Computed values

| Formula | Space group | System | Method | Remark | Result |
|---|---|---|---|---|---|
| Zn₃Cd₂S₂Te₃ | R3m, #160 | neutral native Zn interstitial (Znᵢ), calculated in a cell of 30 atoms | DD-RSH-CAM | - | calculated largest energy gap near the Fermi level 1.714 eV; calculated energy of the lowest unoccupied state relative to the highest occupied state 1.714 eV |
| Zn₄NbTi | F4̄3m, #216 | neutral Nb monovacancy (V_Nb), calculated in a cell of 24 atoms | vdW-DF3-opt2 | - | N(E) within ~0.4 eV of EF 0.825 states/eV per atom |
| Cu₆ScO₈ | Fm3̄m, #225 | neutral Cu monovacancy (V_Cu), calculated in a cell of 30 atoms | r2SCAN | - | average outward displacement of the defect's nearest neighbors 0.205 Å; displacement d_max of the most displaced host atom 0.205 Å |
| CsRbAgSb | P21/m | neutral Cs vacancy, 32-atom cell | PBEsol | - | cell spin magnetic moment 0.998 μB; largest atomic spin magnetic moment 0.059 μB |
| SnPd₆Ca₂ | P3̄m1, #164 | - | WC | - | N(E) within ~0.2 eV of EF 0.403 states/eV per atom |
| In₂S | R3̄m, #166 | Tl-on-In substitution (Tl_In) (3-fold site), 1/16 substitution | optB88-vdW | - | N(E) within ~0.4 eV of EF 0.333 states/eV per atom |
| SnCoMg | P4/nmm, #129 | - | HSE06 | - | N(E) within ~0.4 eV of EF 0.253 states/eV per atom; spin polarization around the Fermi energy 5.42 %; largest atomic spin magnetic moment 2.075 μB |
| Fe2Co2Ni | R3m | (11-20) surface, 4.9 Å film | HSE12s | doubtful: it includes the strain energy of another functional's geometry | γ_surf 1.6 J/m^2 |
| AuAcAsH | P3m1, #156 | neutral Ac monovacancy (V_Ac), 32-site supercell, all Δμ = 0 relative to the elemental phases | HSE06 | doubtful: it includes the strain energy of another functional's geometry | E_form 6.3 eV |
| Ni₃Pt₅Si₈ | Pm, #6 | Co-on-Ni substitution (Co_Ni) (site 1 of 3), 1/6 substitution | vdW-DF-C09 | doubtful: it includes the strain energy of another functional's geometry | substitution energy -0.2 eV |
| Pt₂RhRu₃ | P3m1, #156 | (112̄0) surface plane, 6.8 Å thick layer | r2SCAN | - | vacuum work function 4.7 eV |
| Pt₃Pd₅Si | Imm2, #44 | - | SOGGA | - | ΔEf -0.2 eV per atom |
| V2Fe | P-3m1 | - | PET-OMat-S (machine-learned potential) | - | bulk elastic modulus 197 GPa |
| Ti3Se2 | I4/mmm | Cl substituting for Se, 1 in 10 | rVV10 | - | N(E) within ~0.4 eV of EF 0.666 states/eV per atom |
| Sc4CoPd2Zn | R-3m | neutral Sc vacancy (next to 3 Co, 4 Pd, 6 Sc and 1 Zn), 32-atom cell, from the pure elements | HSE06 | doubtful: it includes the strain energy of another functional's geometry | E_form 1.4 eV |
| TaHf₂Se₆ | - | neutral Se monovacancy (V_Se) in a sheet, calculated in a cell of 36 atoms | vdW-DF2 | doubtful: the average over energy may be far from the value at the Fermi level itself, and can even change the other way | N(E) within ~0.4 eV of EF 0.468 states/eV per atom |